DFT results

formula & space group & case & theory & remark & result \\
\hline
beta-Si₃N₄ & P6₃/m & P_Si-O_N, charge -2, on the N site with 3 Si at 1.73 Å & r2SCAN & such values missed their lab check; the frozen core may make Si's shifts 10 to 20% too large & initial-state Si 2p ΔBE referenced to the defect-free host (1 atom, distance to defect center 2.8 Å, algebraic minimum over 2 nonequivalent sites at that distance) -1.53 eV; initial-state ΔE_B(Si 2p) w.r.t. perfect crystal (one atom at r = 2.8 Å from defect center, higher-valued of 2 site types at this r) -0.61 eV; Si 2p BE shift vs. the defect-free crystal in the initial-state approximation (single atom 3.0 Å from the defect centre, 3rd highest in value of 3 environments at this distance) -1.84 eV; Si 2p BE(defective) − BE(pristine), initial state only, single atom, 2nd highest value of 3 kinds of site at 3.0 Å from the defect centre -1.27 eV; initial-state Si 2p core-level binding-energy shift relative to the perfect crystal (single atom 3.0 Å from the defect center, highest value among 3 inequivalent sites at that distance) -0.61 eV; Si 2p E_B(defective) − E_B(pristine) in the initial-state picture for an atom 3.2 Å from the defect centre -1.00 eV \\
Si & - & point defect Cdᵢ, charge +2 & r2SCAN & such values missed their lab check; one k-point can split like atoms by about 0.3 eV; the frozen core may make Si's shifts 10 to 20% too large & Si 2p core-electron binding energy shift ΔCEBE referenced to defect-free bulk (initial-state model, mean of 4 atoms at a distance of 2.5 Å from the defect centre) 1.13 eV; Si 2p core-electron binding energy shift ΔCEBE referenced to defect-free bulk (initial-state model, mean of 6 atoms at a distance of 2.8 Å from the defect centre) 0.92 eV; Si 2p core-electron binding energy shift ΔCEBE referenced to defect-free bulk (initial-state model, mean of 5 atoms at a distance of 4.5 Å from the defect centre) 0.53 eV \\
alpha-quartz SiO₂ & - & Hᵢ-C_O, charge -1 & r2SCAN & such values missed their lab check; the frozen core may make Si's shifts 10 to 20% too large & Si 2p core-electron binding energy shift ΔCEBE referenced to defect-free bulk (initial-state model, mean of 2 atoms at a distance of 2.0 Å from the defect centre) -2.29 eV; Si 2p E_B(defective) − E_B(pristine) in the initial-state picture for an atom 3.1 Å from the defect centre -0.70 eV; Si 2p E_B(defective) − E_B(pristine) in the initial-state picture for an atom 3.5 Å from the defect centre -0.59 eV \\